DFT results

compound  space group  case  functional  remark  result
NH-decorated oxygen vacancy close to the a-SiO2/a-InGaZnO4 interface in model 2  -  1.2 Å into the amorphous InGaZnO4 from interface 1  HISS  one site in one model; not checked against measurements  E_bind (>0 = bound) relative to free NH•, charge +1 before and after 3.82 eV; E_bind (>0 = bound) relative to free NH•, charge 0 before and after 5.44 eV; E_bind relative to a free NH radical (Fermi energy at the CBM of amorphous InGaZnO4, positive for exothermic binding) 5.44 eV
the gas-phase reaction Sc(NEtMe)3 → ScH(NEtMe)2 + MeN=CHMe  -  -  ωB97M(2)//PBE0-D3(BJ)  not checked against measurements; the saddle lies below the separated products  ΔH^‡(298 K), single step 91.0 kJ/mol
Hf(OEt)4 adsorbed on bare Ru(0001)  -  coverage 0.63 per nm², intact  rev-vdW-DF2  the same calculation in r2SCAN+rVV10 missed its lab check; counts from the monomer, though the vapour can be largely dimers  adsorbate binding energy E_b (more negative = stronger binding) -2.78 eV
m-HfO2(001)/a-SiO2 heterostructure  -  O atom (bonded to 1 Si at 1.60 Å and 1 Hf at 1.96 Å with an angle of 131°; 5.5 Å from the defect's centre; 0.6 Å into the amorphous SiO2 from the interface) at interstitial H (charge -1; 0.8 Å into the amorphous SiO2 from the interface) in a stack  r²SCAN ΔSCF on HSE06 geometries  atoms' shifts narrowly missed their lab check; one small model of the interface; includes this model's interface dipole  O 1s core-level shift relative to the mean binding energy inside the defect-free monoclinic HfO2 -0.29 eV
InP  -  B–H defect pair (B_{In}–H_{i}), in its lowest form at each charge  DD-r²SCAN  -  algebraically smallest eigenvalue of P_ij, the elastic dipole tensor, in the -1 charge state with E_F at the valence-band edge (positive if the crystal expands) -14.5 eV; middle eigenvalue of the elastic dipole tensor, charge state -1, E_F at the valence band maximum (positive for lattice expansion) -14.5 eV; largest eigenvalue of the defect force-dipole tensor at charge -1, with the Fermi level at the valence band edge (positive when the defect expands the lattice) -4.0 eV
pristine C54 TiSi2(001)  -  surface Ti atom (bonded to 2 H and 7 Si; level with the adsorbate-free surface's top heavy atom) beside intact adsorbed trisilylamine, coverage 0.64 per nm²  RPBE ΔSCF on r²SCAN+rVV10 geometries  its lab check passed, but had no case like this; the thin slab distorts; the surface is metastable, as it has a lower form; at best metastable, as a reacted form is lower; a bond of the surface opens  Ti 2p3/2 binding energy shift relative to the substrate peak 0.56 eV
alpha-quartz SiO2  P3221  interstitial Fe, net spin 4 μB at charge 0 and 3 μB at charge -1  HSE06  the carrier changes its orbital on the way; one vibration describes it poorly; from an extrapolated curve; such barriers missed their lab check, and real ones can be far lower  classical electron capture barrier at charge 0 from the configuration coordinate diagram 0.08 eV
gaseous GeH3(SMe)  -  name: (methanethiolato)germane  ωB97X-D3(BJ)  -  Hirshfeld partial charge on germanium 0.27 e; Hirshfeld net atomic charge of each hydrogen atom bonded only to the central germanium atom -0.05 e; Hirshfeld charge on the methanethiolato ligand -0.10 e
AlN  -  N vacancy defect (Vac_{N}), net spin 1 μB at charge +2 and 0 μB at charge +1  HSE06  such values missed their lab check  Franck–Condon shift d_FC in charge state +2, from the geometry of charge state +1 1.06 eV; S (q = +2, from the q = +1 geometry) 31; 1D effective phonon energy ħΩ, charge +2, +2/+1 CCD 30 meV; Franck–Condon shift d_FC in charge state +1, from the geometry of charge state +2 1.23 eV; S (q = +1, from the q = +2 geometry) 28; 1D effective phonon energy ħΩ, charge +1, +2/+1 CCD 39 meV
hydrogen–fluorine neutral-atom pair in isolation  -  lowest electronic state found, head-on collision, by centre-of-mass energy  scalar-relativistic PBE0  not checked against measurements  classical turning point at 1 eV 0.610 angstrom; classical turning point at 3 eV 0.583 angstrom; classical turning point at 10 eV 0.519 angstrom; classical turning point at 30 eV 0.4237 angstrom; classical turning point at 100 eV 0.2945 angstrom; classical turning point at 300 eV 0.1784 angstrom
aqueous conversion of [Ga(C2H4NO2)(H2O)4]²⁺ (octahedral, singlet, ligand bound by 1 O on N and 1 carbonyl O, protonated at amide N) to [Ga(C2H5NO2)(OH)(H2O)4]²⁺ (octahedral, singlet, ligand bound by 1 carbonyl O, protonated at O on N and amide N)  -  balanced by liquid water; ligand, in any protonation state: acetohydroxamate  PBE0-D3(BJ)/SMD//B3LYP-D4 with no outer waters  not checked against measurements  standard ΔG at 25 °C 29.8 kJ/mol
fluorite-type CoSi2  Fm-3m  Mo–vacancy defect pair (Mo_{Co}–Vac_{Co}), in the lowest form on its migration path  RPBE  not checked against measurements  relaxation volume 5.1 Å^3